First-principles data

Na5HfAs3 (P2_1/c); r2SCAN meta-GGA; electron band mass 5.50 m_e
KNa2IrCl6 (R3); r2SCAN+rVV10; electron band mass 8.10 m_e
Ce2HS2F (P-6m2); r2SCAN meta-GGA; electron band mass 2.70 m_e
CdMnH2Cl8 (C2/m); r2SCAN+U+rVV10; electron band mass 4.00 m_e
Li2TlCuCl4 (Cmcm); r2SCAN meta-GGA; electron band mass 0.90 m_e
KCuAsCl6 (C2); r2SCAN+rVV10; electron band mass 8.90 m_e
C13H13NO2 (P2_1); r2SCAN+rVV10; electron band mass 2.10 m_e
Cs3MnO3 (P-1); r2SCAN meta-GGA; electron band mass 3.00 m_e
CsNiPdF5 (Imma); r2SCAN+U; electron band mass 3.00 m_e
Zn2BrCl3 (Pmm2); r2SCAN+rVV10; electron band mass 0.37 m_e
K3PaU2As6 (C2/m); r2SCAN+rVV10; electron band mass 16.00 m_e
Cs2HAsO4·2H2O (P2_1/c); r2SCAN meta-GGA; electron band mass 0.50 m_e
Zn2WMoO6 (P21/c); r2SCAN+U; electron band mass 1.20 m_e
Fr2RbScCl6 (Fm-3m); r2SCAN+rVV10; electron band mass 3.20 m_e
monoclinic ilvaite CaFe3Si2O8(OH); r2SCAN+U; electron band mass 11.00 m_e
NaLiSnSe2 (C2/m); r2SCAN+rVV10; electron band mass 0.25 m_e